Computed values

r2SCAN+rVV10 + harmonic transition-state theory on rescaled r2SCAN geometries and vibrations run on tantalum nitride (P-62m), Ar(i) migration, via kick-out of N by Ar, along the fastest diffusion direction, [001] (remark: not checked against measurements; the small cell strains the interstitial, raising its energy; the small cell strains the saddle, raising its energy; one saddle of the network is mostly a move of host atoms, with an assumed prefactor; a lower path may have been missed; most of the impurity would be trapped at vacancies, so a measured diffusivity would be lower) finished: log₁₀[D(100 °C)/(m² s⁻¹)] = -51.4, log₁₀[D(400 °C)/(m² s⁻¹)] = -30.9, log₁₀[D(800 °C)/(m² s⁻¹)] = -21.4, Arrhenius activation energy Ea of diffusion at 400 °C = 3.40 eV, base-10 logarithm of the Arrhenius prefactor for diffusion in m²/s at 400 °C = -5.5
RPBE//rev-vdW-DF2 run on the reaction Mo(PF3)6* → Mo(PF3)5* + PF3* on Mo(110) precovered with 1.7 PF3 per nm², 1.75 nm² cell (remark: a lower path, on which other bonds change too, may exist; only an estimate, as no saddle converged) finished: TS energy vs. gas-phase reactant = 2.79 eV
rev-vdW-DF2 run on bare Ru(0001), band of the bend of CH bonded to two C and Ru (mixed with the C-C stretch of CH bonded to two C and Ru; the 4th highest in wavenumber of 6 such; one mode per cell) at the reacting site before the step C5H5* → C5H4* + H* (earlier: Cp is adsorbed alone), 1.0 nm² cell (remark: not checked against measurements) finished: IR intensity per cell with the field normal to the surface = 0.0 km/mol
DFT (r2SCAN) run on niobium disilicide (P6222), Ni in solid solution, chemical-potential range limited by precipitation of the pure elements or by vacancies forming spontaneously, without other compounds as competing phases (remark: this method missed its lab check; this route is in doubt) finished: activation energy for Nb-vacancy-mediated diffusion at equilibrium under Nb-rich conditions, referenced to the most stable site = 10.76 eV, Si-rich equilibrium activation enthalpy of diffusion via V_Nb, with its most stable site as the zero of energy = 6.90 eV
one-shot HSE06 on r2SCAN+rVV10 orbitals and geometries run on M-phase (P21/c) Hf0.5Zr0.5O2 (001) film with 6 layers of metal ions and vacuum on both sides, layer-ordered Hf/Zr, (2×1) surface cell, no adsorbates, 2 Ga on Hf sites with 1 O vacancy per 53 Å² cell, dopants one cation layer below the surface on the face with the lower pre-doping vacuum level (remark: the same calculation in r2SCAN+rVV10 missed its lab check; includes a lasting rearrangement of the host; the doped film is only metastable with the dopants in the middle) finished: ΔE_seg(Ga) relative to the middle of the film, < 0 if favorable = -0.316 eV per Ga
LAK with a full core hole on r2SCAN geometries run on amorphous gallium zinc oxide with an atomic Ga:Zn ratio of 1:2, mean spectrum of 8 random O atoms, quenched sample no. 1, free of defects, convolved with a 1 eV broadening function, energies calibrated on the observed peak of ZnO (remark: not checked against measurements; a learned potential made the glass) finished: X-ray absorption cross section at the single peak of the oxygen K edge = 1.05 Mb
r2SCAN+rVV10 run on initially bare β-Si3N4(10-10), after adsorbing 4.5 H per nm², 1.32 nm² cell (remark: a rebuilt layer, which a real surface needn't reach) finished: number of broken back bonds per cell = 3
hybrid DFT (HSE06) run on diamond cubic Si (Fd-3m), N on Si's site next to Se on Si's site, net spin 0 μB at charge +1 and 1 μB at charge 0 (remark: depends on the cell's size; such energies were too low in their lab check) finished: vertical emission energy for radiative capture of an electron by the defect in charge state +1 = 0.06 eV, vertical electron photoionization energy of the defect in charge state 0 = 0.09 eV, Eem^vert (h⁺ capture, initial q = 0) = 1.05 eV, E_abs for hole photoemission to the valence band from q = +1 (vertical) = 1.08 eV
HISS run on an O vacancy near the interface of HfO2/SiO2 on Si0.75Ge0.25(001) strained to Si, 2.5 Å into the amorphous SiO2 from interface 1, the upper (001) face of Si0.75Ge0.25 against SiO2, at a site bonded to 2 Si, Fermi level at the VBM of Si0.75Ge0.25, against O2 molecules (remark: one site in one model; not checked against measurements) finished: ΔHf (q = +2) = 8.41 eV, ΔHf (q = +1) = 8.30 eV, ΔHf (q = 0) = 6.16 eV
r2SCAN+rVV10 run on Si40O40N18C10H14 model of amorphous SiOCN with 11 at.% hydrogen, reaction Si-O + H2S → Si-SH + H-O of one molecule with one Si-O bond, Si–O scission at a site chosen as representative, 1.61 Å bond, target Si bound to 2 O, 1 N and 1 C, leaving-group O shared by 2 Si with a bridging angle of 152° (remark: the glass is a bond-switching model; the attacked bond doesn't fully break) finished: zero-point correction to ETS, with the free gas and the empty glass as reference = 0.11 eV, zero-point energy correction to the reaction energy (relative to the free gas and the empty glass) = 0.15 eV
hybrid DFT (HSE06) run on interstitially incorporated H close to where the SiO2 film meets the 4H-SiC(11-20) substrate, 4H-SiC side of interface 1, 1.5 Å deep, C_1Si_1 in the +1 state, Si_2 in the -1 state (remark: one site in one model; this method missed its lab check) finished: (+1/-1) charge transition level above the VBM of 4H-SiC = 1.96 eV, depth of the +1/-1 charge transition level below the conduction band edge of 4H-SiC = 1.18 eV, (+1/-1) charge transition level above the a-SiO2 VBM = 4.36 eV, (+1/-1) charge transition level below the CBM of amorphous SiO2 = 3.11 eV
DFT (r2SCAN) run on amorphous gallium zinc oxide with an atomic Ga:Zn ratio of 5:1, O atom (bonded to 3 Ga at 1.86 to 1.91 Å) (the lower in coupling of 2 such), pristine structure from quench run 3 (remark: such values missed their lab check; a learned potential made the glass) finished: ¹⁷O quadrupole coupling C_Q (eQV_zz/h) = 5.72 MHz, asymmetry ηQ of the quadrupole coupling tensor = 0.13
self-consistent HSE06 on r2SCAN+rVV10 geometries run on metal–ferroelectric–metal stack (P4mm BaTiO3 (001) film, RuAl (001) electrodes with Ru termination, short-circuited), film: 17 cation layers, termination: TiO2, electrodes: RuAl (CsCl prototype) strained to the film, model: abrupt single-domain (remark: not checked against measurements; the electrode is strained by up to 5.9%; carriers spilled into the film in r2SCAN+rVV10, so barriers and fields reflect a pinned band edge, not the interface; a hybrid is unreliable in the metal) finished: normal component of the electric field within the film (negative if directed against the polarisation) = -2.6 MV/cm
DFT (r2SCAN) run on rutile SnO2 (P42/mnm), Zr migration by the vacancy mechanism, path: the lowest for long-range travel, on Sn's site, paired with a vacancy of Sn, charge -4 (remark: it may have changed its form; not checked against measurements) finished: Em at +2% biaxial (001) in-plane strain = 3.453 eV
PBEsol on HSE06 geometries run on 4H-silicon carbide, (F(C) + Ga(Si)) complex, 4H polytype, charge +1, spin 1/2, on the hexagonal site of Si and the quasi-cubic site of C, about C1 symmetry, nucleus: Si with 4 C at 1.87 to 1.90 Å, 2.92 Å from the atom with the most spin (remark: this charge is never the stable one) finished: site spin magnetisation (Voronoi-cell integration) = 0.023 electrons
TASK run on a Ga vacancy near the interface of Al2O3 on Ga-terminated GaAs(001), 9.0 Å into the GaAs from interface 2, the lower cation-terminated (001) face of GaAs against Al2O3, at a site bonded to 4 As (remark: one site in one model; one charge is only metastable; the defect moves or rebonds away from this site; not converged with the cell's size; the same calculation in HSE06 missed its lab check) finished: 0/-1 CTL relative to the GaAs VBM = -0.47 eV
TASK run on H interstitial close to the Si(111)/SiO2 interface, on the a-SiO2 side, 5.2 Å from interface 1, bonds to H: 1 at charge +1, 1 at charge -1 (remark: one site in one model; one charge is only metastable; its rebonding leaves an atom further out short of a bond; the defect moves or rebonds away from this site; the same calculation in HSE06 missed its lab check) finished: thermodynamic charge-state transition energy (+1/0) from the top of the silicon valence band = -0.01 eV
DFT (r2SCAN) run on copper dialuminide (I4/mcm), O-S interstitial pair, 96-site supercell of the θ phase, d(O–S) = 2.84 Å, 2 host atoms adjacent to both, CN(O–Al) = 4, CN(S–Al) = 4 (remark: leaves out electrons at density maxima between the atoms) finished: QTAIM atomic charge q(O) = -1.80 e, QTAIM atomic charge q(S) = -1.78 e
DFT (r2SCAN) run on amorphous multicomponent oxide with In, Ga and Zn cations in a mole ratio of 1:1:2, O atom (bonded to 1 In, 1 Ga and 2 Zn; 2.68 Å from the defect) at an O vacancy (charge +2; the missing O was bonded to 1 In, 1 Ga and 1 Zn; nearest metals In at 2.2 Å, Ga at 2.3 Å, Zn at 2.4 Å, Zn at 3.2 Å and Zn at 3.3 Å) (remark: not checked against measurements; a learned potential made the glass; without the cell's charged background, about 0.2 eV higher per unit of positive charge; with the core hole its sign may differ) finished: initial-state ΔBE(O 1s) vs. the O mean in the defect-free film = 0.90 eV, defect-induced initial-state shift in the O 1s binding energy of the same atom = 0.66 eV
rev-vdW-DF2//r2SCAN+rVV10 run on adsorbate-free Pt(111), reaction BCl3 → BCl2* + Cl* (dissociative adsorption), A = 1.07 nm² per surface cell (remark: r2SCAN+rVV10 missed its lab check on barriers; its electronic state is in doubt) finished: transition-state energy relative to the adsorbed state = 0.11 eV, transition-state energy relative to the separated reactants = -0.80 eV, reverse barrier height Eb,rev = 0.07 eV, ΔE‡_overall, largest rise from any state to a subsequent one = 0.11 eV
DFT (r2SCAN) run on Si DB backed by three Si atoms near the Si(001)/HfO2 interface, 0.6 Å into the Si from interface 1, the upper (001) face of Si against HfO2, total charge 0, reaction: Si• + HCl → Si-Cl + H (remark: one path at one site in one model; the bonds that change differ from those named; the released atom ends up bonded, not free; not checked against measurements) finished: reaction energy = -1.40 eV
r2SCAN+rVV10 run on hydrogenated amorphous silicon (a-Si:H) containing 10% hydrogen (H12Si108 supercell), reaction Si-Si + CH3OH → Si-OCH3 + H-Si of one molecule with one Si-Si bond, at one 2.43 Å bond picked for a low product, with the attacked Si bonded to 4 Si, and the leaving Si to 4 Si at angles of 62°, 91° and 119° to the bond, at the transition state (remark: a learned potential made the glass; other bonds change too; a higher saddle may lie on the way) finished: imaginary normal-mode frequency with the remainder of the glass matrix immobilized = 867 cm⁻¹, d(Si_attacked–Si_leaving) = 2.47 Å, Si–O distance (attacked atom to the molecule's O) = 2.72 Å, O–H distance (O from the molecule, H the transferred atom) = 1.24 Å, distance d(Si–H) between the leaving and transferred atoms = 1.96 Å
r2SCAN+rVV10//rev-vdW-DF2 run on atomic I adsorbed on Si-terminated Mo3Si(110) precovered with 14.8 F per nm², 1.35 nm² cell (remark: the same calculation in rev-vdW-DF2 missed its lab check on clean surfaces; the surface itself rearranges; the layer has a lower arrangement that the search missed; may include a further rebuilding of the surface) finished: Ead (negative = bound) = -2.26 eV
r2SCAN+rVV10 run on α-cristobalite SiO2(101) surface with a single-silanol density of 4.9 nm⁻², reaction O-Co(iPr-amd)* + N2H4 → O-Co(NHNH2)* + HiPr-amd (co-reactant's ligand exchange; following O-H* + Co(iPr-amd)2 → O-Co(iPr-amd)* + HiPr-amd; the grafted Co is bonded to one O and one OH of the surface; iPr-amd = N,N'-diisopropylacetamidinato), A = 1.63 nm² per surface cell (remark: the reference surface isn't in its lowest form; the reference surface relaxed to a lower form) finished: product-state bond length of the newly formed Co–N bond = 1.82 Å